Calculated properties

With ωB97M-V/SMD//B3LYP-D4 with 12 explicit outer waters plus a DLPNO-CCSD(T) correction found without them, we obtain for the deprotonation of [Au(C5H7O2)(H2O)3]²⁺ in water to give [Au(C5H7O2)(OH)(H2O)2]⁺ and H⁺ (ligand, in any protonation state: acetylacetonate) (remark: the same calculation in ωB97M-V/SMD missed its lab check; the method's mean absolute error on like measurements is 1.9 log units) a dissociation constant (pKa, 25 °C) of -2.2.
With r2SCAN with HSE06 band edges, we obtain for interstitial Si in GaAl3P4 [P-43m] (an ordered alloy) (remark: a lower state may be missing; such peaks were too low in GaN) an emission peak energy for radiative hole capture in charge state 0 of 0.90 eV.
Calculations on interstitial H in amorphous In-Sn-O with an In/Sn atomic ratio of 1/1 (site mean) with HISS + transition-state theory with r2SCAN prefactors (remark: a learned potential made the glass; not checked against measurements; in r2SCAN it would probably ionise first at some sites; a larger cell would probably lower r2SCAN's barrier at some sites) yield an order of magnitude (log10) of the per-second rate of the lowest-barrier H hop among the metals at 100 °C, charge state -1 of 1.3, an order of magnitude (log10) of the per-second rate of the lowest-barrier H hop among the metals at 250 °C, charge state -1 of 4.7 and an order of magnitude (log10) of the per-second rate of the lowest-barrier H hop among the metals at 400 °C, charge state -1 of 6.6.
With DFT (r2SCAN), we obtain for Li at the Σ5 (210)[001] symmetric tilt grain boundary in bcc Mo (one solute atom per 0.89 nm²) (remark: only its sign was checked against measurements) a Rice-Wang change in cleavage work per impurity atom (negative when embrittling), impurity at its minimum-energy site on either cleaved surface of -1.94 eV and a segregation-induced change in ideal work of fracture per unit area, solute at its most stable site on either fracture surface of -0.35 J/m^2.
Calculations on Si–O bond cleavage in SiF3-OSiH3 (a cluster model of SiO2) by H3PO4 together with H3O⁺ in aqueous solution (with 3 extra water molecules treated explicitly, 1 mol L⁻¹ preassembled etchant, via an associative pathway) with ωB97M-V/C-PCM//B3LYP-D4 (remark: this method missed its lab check) yield a G(reactant complex) − G(separated reactants) at 25 °C of 43.3 kJ/mol, a Gibbs free energy of the first transition state (Si-O bond formation) relative to the separated reactants at 25 °C of 55.2 kJ/mol, a Gibbs free energy of the first intermediate (adduct) relative to the separated reactants at 25 °C of 41.3 kJ/mol, a G_rel of the 2nd TS (H transfer, 25 °C, reference: reactants at infinite separation) of 59.6 kJ/mol, a relative Gibbs energy of the adduct INT2 (25 °C, separated reactants as zero) of 51.8 kJ/mol and a free energy of the product complex with respect to the isolated reactants at 25 °C of 49.4 kJ/mol.
Calculations on the reaction Si2H6* → 2 SiH3* on Co/Si-terminated CoSi(100) precovered with 1.3 iPr-amd per nm² (1.56 nm² cell, iPr-amd: N,N'-diisopropylacetamidinate) with optB88-vdW//rev-vdW-DF2 (remark: not checked against measurements; it may split as it lands) yield a ΔE_r (each adsorbed species calculated separately) of -0.45 eV.
Calculations on the Ge(111) surface with each top-layer Ge bonded to one Cl, after 2.4 O/nm² are adsorbed (1.25 nm² surface cell) with rev-vdW-DF2//r2SCAN+rVV10 (remark: a rebuilt layer, which a real surface needn't reach; r2SCAN+rVV10 missed its lab check on level shifts) yield a vacuum level shift relative to the unmodified surface, referenced to the electrostatic potential deep in the slab of -0.06 eV.
With r2SCAN on r2SCAN+rVV10 geometries, we obtain for a C atom (bonded to 3 H and C) of intact adsorbed BuPO3H2 on hydroxylated monoclinic ZrO2(-111), with 4.5 bridging OH per nm² (coverage 0.75 per nm²) (remark: at best metastable, as a reacted form is lower) a C Bader charge (ground state) of -0.03 e, a Bader atomic charge q(C) in the core-hole final state, hole charge counted of -1.10 e and an adsorbate Bader electron gain in the core-hole state (overstates charge transfer) of 0.06.
Calculations on the O atom (of those within 4 Å) whose 1s level changes most at an O vacancy holding one H (charge -1; with two electrons trapped on metals) in non-crystalline Ga2O3 with HSE06 ΔSCF on r2SCAN geometries (remark: not checked against measurements; a learned potential made the glass; some sites aren't minima in HSE06; some sites include a lasting rearrangement of the glass) yield a 1σ spread of the O 1s core-level binding-energy shift over 27 sites of 0.52 eV.
Calculations on (Zn, Hf)-codoped w-AlN with Zn on 16.7% and Hf on 16.7% of cation sites ((0001) film, ε_xx = ε_yy = +1%, single SQS cell (Al32Zn8Hf8N48)) with r2SCAN+rVV10 yield an average biaxial film stress σ_f (compressive negative) of 3.3 GPa.
Calculations on Al on Ge's site next to Si on Ge's site in α-quartz GeO2 [P3121] (charge 0, spin 1/2, about C1 symmetry) with r2SCAN on HSE06 geometries (remark: HSE06, which gave the structure, may spread the hole too far) yield a net unpaired spin on all aluminum atoms combined of -0.01 electrons, a net unpaired spin on all germanium atoms combined of -0.01 electrons, a net unpaired spin on all oxygen atoms combined of 1.03 electrons and a net unpaired spin on all silicon atoms combined of 0.00 electrons.
With DFT (r2SCAN), we obtain for Ag at the Rh(111)/α-Al2O3(0001) coincidence interface with Al-terminated α-Al2O3 (solute at the most compressed of the Rh sites, 0.75 nm² of interface per solute, matching 3:1 surface unit cells, rotated 30°, Al2O3 at -2.2% and -2.2% strain) (remark: not checked against measurements; an idealized interface, with no sites tried inside the Al2O3; the cell's two interfaces act on each other across the thin layer; the host has moments that may be an artifact) a ΔE_seg (bulk Rh substitutional reference, negative = exothermic segregation) of -0.35 eV.
Calculations on a surface Zn atom (bonded to 4 O, and to Cl of the adsorbate; 1.2 Å below the adsorbate-free surface's top heavy atom; one of 2 alike) beside reacted Cl2 (split into Cl (on Zn) and Cl (on O and Zn)) on hydroxyl-covered wurtzite-type ZnO(0001) bearing 5.6 bridge-bonded OH groups per square nanometer (coverage 0.92 × 10¹⁴ cm⁻²) with PBEsol ΔSCF on r2SCAN+rVV10 geometries (remark: its lab check passed, but had no case like this; the slab has an unscreened polarization field; the slab's own field lowers the top's lines by roughly 0.2 eV against the substrate's; its calibration, in a metal, may not carry over; other products may be lower) yield a Zn 2p3/2 binding energy (referenced to the vacuum level of the adsorbate-free surface, calibrated to one measured line) of 1024.24 eV.
With harmonic transition-state theory on r2SCAN+rVV10//rev-vdW-DF2, we obtain for the reaction SiBr2CH3* → CH3* + SiBr2* on Si-terminated ZrSi2(021) (axes c < a < b) (remark: the same calculation in rev-vdW-DF2 missed its lab check on barriers) a log10(k_f/s⁻¹) at 200 °C of -4.4, a log10(k_f/s⁻¹) at 300 °C of -1.4, a log10(k_f/s⁻¹) at 400 °C of 0.6 and a log10(k_rev/s⁻¹) at 300 °C, per site at unit coverages of -4.7.
Calculations on the dissociation of adsorbed O2 into 2 O adatoms on Ru(0001) with CH3 preadsorbed at 5.9 nm⁻² (surface cell area 1.02 nm²) with optB88-vdW//rev-vdW-DF2 (remark: not checked against measurements; an adsorbed state may be short-lived) yield a ΔE_r (each adsorbed species calculated separately) of -3.37 eV.
With DFT (r2SCAN), we obtain for an interstitial Ca atom in c-BAs (lowest-energy state along the hop path) (remark: not checked against measurements) an isotropic elastic dipole in charge state +2 with the Fermi level at the VBM (positive for lattice expansion) of 26.0 eV.